amorphous Si0.6Al0.4O1.8 on monolayer MoS2 by r²SCAN (remark: a learned potential made the glass; this method failed its lab check) => density of the dielectric 2.327 g/cm^3, electronic dielectric constant of the gate insulator 2.228
a-In₀.₆Nb₀.₄O₁.₉ on 4H-SiC by r²SCAN (remark: a learned potential made the glass) => density of the dielectric 5.500 g/cm^3, electronic dielectric constant of the gate insulator 4.166
a-Hf₀.₉Al₀.₁O₁.₁₉N₀.₅₁ on GaP by r²SCAN (remark: a learned potential made the glass; this method failed its lab check) => density of the dielectric 9.011 g/cm^3, electronic dielectric constant of the gate insulator 4.977
amorphous Y0.8Si0.2O1.6 on InGaSb2 by r²SCAN (remark: a learned potential made the glass; this method failed its lab check) => density of the dielectric 4.620 g/cm^3, electronic dielectric constant of the gate insulator 3.504
a-Ca₀.₆Hf₀.₄O₁.₄ on InAs by r²SCAN (remark: a learned potential made the glass; this method failed its lab check) => density of the dielectric 5.374 g/cm^3, electronic dielectric constant of the gate insulator 3.384
a-Y₂O₃ on GaSb by r²SCAN (remark: a learned potential made the glass; this method failed its lab check) => density of the dielectric 4.997 g/cm^3, electronic dielectric constant of the gate insulator 3.810
a-Zr₀.₈Hf₀.₂O₂ on 4H-SiC by r²SCAN (remark: a learned potential made the glass) => density of the dielectric 6.106 g/cm^3, electronic dielectric constant of the gate insulator 4.510
a-B₂Si₂O₇ on 4H-SiC by r²SCAN (remark: a learned potential made the glass) => density of the dielectric 1.890 g/cm^3, electronic dielectric constant of the gate insulator 2.024